HSE06 gives an O vacancy with one H inside, in amorphous InWO (cation ratio In:W = 5:1) (remark: a learned potential made the glass; not checked against measurements; only 6 of 12 sites gave a value) a site-to-site standard deviation of the H incorporation energy into the vacancy from H2 gas, per H, q = +2 (empty) and q = +1 (filled), EF at the CBM of 0.31 eV.